We ran DFT-r2SCAN on monoclinic PbGeSn4S4TeSe [Cm] and found that its mean distance from Pb to its 6 nearest neighbours is 3.046 Å and its mean distance from Ge to its 6 nearest neighbours is 2.975 Å.